DFT results

## In4AgNi (P4/mmm), external pressure of 6 GPa
DFT-HSE06 results
remark: without LO-TO splitting
highest phonon wavenumber at q = 0 (without LO–TO splitting): 210 cm⁻¹

## VNbC (P2_1/m)
PET-OMat-S (machine-learned potential) results
remark: without LO-TO splitting
highest phonon wavenumber at q = 0 (without LO–TO splitting): 680 cm⁻¹

## NiPd2Ta (P4/mmm)
DFT-r2SCAN results
remark: without LO-TO splitting
highest phonon wavenumber at q = 0 (without LO–TO splitting): 221 cm⁻¹

## CdAl4As4S (R3m), -0.5% biaxial strain in the (10-10) plane
DFT-r2SCAN results
remark: without LO-TO splitting
highest phonon wavenumber at q = 0 (without LO–TO splitting): 461 cm⁻¹

## WTi2 (I4/mmm), +3% equibiaxial strain in (001)
HISS results
remark: without LO-TO splitting
highest phonon wavenumber at q = 0 (without LO–TO splitting): 310 cm⁻¹

## In2GaAlAs3P (Cm)
MACE-MPA-0+D3(BJ) (machine-learned potential) results
remark: without LO-TO splitting
highest phonon wavenumber at q = 0 (without LO–TO splitting): 346 cm⁻¹

## Ca2SF2 (P-3m1), +1.5% shear strain between [0001] and [1-100]
HSEsol results
remark: without LO-TO splitting
highest phonon wavenumber at q = 0 (without LO–TO splitting): 336 cm⁻¹

## Ni2Sr2Si5Ge (Amm2), external pressure of 2 GPa
DFT-PBEsol results
remark: without LO-TO splitting
highest phonon wavenumber at q = 0 (without LO–TO splitting): 371 cm⁻¹

## V2SrBa2O8 (R-3m)
DFT-r2SCAN results
remark: without LO-TO splitting
highest phonon wavenumber at q = 0 (without LO–TO splitting): 903 cm⁻¹

## Ga2Y4O (I4/mmm)
DFT-HSE06 results
remark: without LO-TO splitting
highest phonon wavenumber at q = 0 (without LO–TO splitting): 461 cm⁻¹

## elpasolite GaKCs2F6
DFT-PBEsol results
remark: without LO-TO splitting
highest phonon wavenumber at q = 0 (without LO–TO splitting): 508 cm⁻¹

## Ag2MgTe2 (P-3m1)
DFT-r2SCAN results
remark: without LO-TO splitting
highest phonon wavenumber at q = 0 (without LO–TO splitting): 196 cm⁻¹

## Ga3PtBa (I4mm)
DFT-r2SCAN results
remark: without LO-TO splitting
highest phonon wavenumber at q = 0 (without LO–TO splitting): 177 cm⁻¹

## LiLuCaS3 (C2/m)
PET-MAD-S 1.6 (machine-learned potential) results
remark: without LO-TO splitting
highest phonon wavenumber at q = 0 (without LO–TO splitting): 410 cm⁻¹

## HfSiS4 (I41/amd)
DFT-PBEsol results
remark: without LO-TO splitting
highest phonon wavenumber at q = 0 (without LO–TO splitting): 579 cm⁻¹

## Hg2AsI2 (P-1), external pressure of 6 GPa
rVV10 results
remark: without LO-TO splitting
highest phonon wavenumber at q = 0 (without LO–TO splitting): 243 cm⁻¹